Computed values

PET-OMat-S (machine-learned potential) gives Hf₂MoSi₂ in P4/mbm, no. 127 a single-crystal elastic constant C44 of 129.6 GPa, a frequency of the highest optical mode at Γ in the computed cell of 453.8 cm⁻¹, a VRH Poisson's ratio of 0.228, a longitudinal wave velocity of the polycrystalline aggregate of 5.606 km s⁻¹, a vt (polycrystal) of 3.328 km s⁻¹ and a Debye temperature derived from elastic moduli of 428.9 K.

rVV10 gives CrPO₅ in P4/n, no. 85 a single-crystal elastic constant C44 of 33.48 GPa, a maximum local spin moment of 0.791 μ_B and a VRH Poisson's ratio of 0.181.

PET-OMAD-S (machine-learned potential) gives In₆GaAs₂Sb₅ in R3m, no. 160 a single-crystal elastic constant C44 of 19.55 GPa, a VRH Poisson's ratio of 0.297 and a calculated Vickers hardness (empirical relation) of 3.205 GPa.

DFT-PBEsol gives BaFeTeO₆ in P312, no. 149 (remark: doubtful) a single-crystal elastic constant C44 of 35.50 GPa, a VRH Poisson's ratio of 0.313, a longitudinal wave velocity of the polycrystalline aggregate of 5.428 km s⁻¹, a vt (polycrystal) of 2.831 km s⁻¹ and a Debye temperature derived from elastic moduli of 388.4 K.

PET-MAD-S 1.6 (machine-learned potential) predicts that Nb3Ru4Al in P4/mmm has a single-crystal elastic constant C44 of 67.64 GPa, a VRH Poisson's ratio of 0.329, a longitudinal wave velocity of the polycrystalline aggregate of 5.447 km s⁻¹, a vt (polycrystal) of 2.752 km s⁻¹ and a Debye temperature derived from elastic moduli of 369.9 K.

PET-OMat-S (machine-learned potential) gives HfTi₂Mn₈Zn in P3m1, no. 156 a single-crystal elastic constant C44 of 59.65 GPa and a VRH Poisson's ratio of 0.343.

PET-MAD-S 1.6 (machine-learned potential) gives WIr₈ in I4/mmm, no. 139 a single-crystal elastic constant C44 of 216.1 GPa, a VRH Poisson's ratio of 0.222, a longitudinal wave velocity of the polycrystalline aggregate of 4.901 km s⁻¹, a vt (polycrystal) of 2.928 km s⁻¹ and a Debye temperature derived from elastic moduli of 396.1 K.

MACE-MPA-0 (machine-learned potential) gives V2Pt9Ga in P4/mmm a single-crystal elastic constant C44 of 98.13 GPa and a VRH Poisson's ratio of 0.332.